Computed values

formula & symmetry & case & functional & remark & a$_{iso}$(⁶⁷Zn) [MHz] & ⁶⁷Zn anisotropic hyperfine constant b (A∥ = a + 2b) [MHz] \\
\hline
wurtzite ZnO & P63mc & Cu on Zn's site next to a vacancy of Zn, charge -1, spin 1, about Cs symmetry, nucleus: Zn with 4 O at 1.94 to 1.99 Å, 3.21 Å from the atom with the most spin, mean of 2 alike & HSE06 & the isotropic part lacks core polarization & -5.39 & -0.56 \\
InGaZnO$_4$ & P2/m & defect pair of a F interstitial defect and a Si atom occupying a Ga lattice site, Ga and Zn ordered in rows, charge +1, spin 1/2, about C1 symmetry, nucleus: Zn with 5 O at 1.95 to 2.17 Å, 2.0 Å from the atom with the most spin & HSE06 & a lower, rearranged state exists; the isotropic part lacks core polarization & -23.8 & 0.88 \\
diamond cubic Si & Fd-3m & Zn on Si's site next to Zn on Si's site, charge 0, spin 1, about D3d symmetry, nucleus: Zn with 3 Si at 2.38 Å and 1 Zn at 2.80 Å, part of the defect, 2.38 Å from the atom with the most spin, mean of 2 alike & HSE06 & the ground state is unsure; probably depends on the cell's size; the isotropic part lacks core polarization & -15.9 & -3.18 \\